DFT results

gas-phase dissociative electron attachment e⁻ + Hf(NMe2)2(NEtMe) → Hf(NMe2)2 + NEtMe⁻ by ωB97M-V//ωB97X-D3(BJ) (remark: not checked against measurements) → thermochemical threshold energy at 0 K 3.04 eV
reaction IrCp(CO)2* → Ir(CO)2* + (Cp)* on Ir(111) by r2SCAN+rVV10//rev-vdW-DF2 (remark: the same calculation in rev-vdW-DF2 missed its lab check) → activation barrier from the adsorbed reactant 0.41 eV, energy of the transition state relative to the gas-phase reactant -3.68 eV